trigonal GeSi5C6 (P3m1, #156) by DFT (PBEsol) => average electron effective mass 0.43 m₀
YInTe2Cl2, 2D form, in-plane strain: +2.4%, biaxial by DFT (PBEsol) => average electron effective mass 0.77 m₀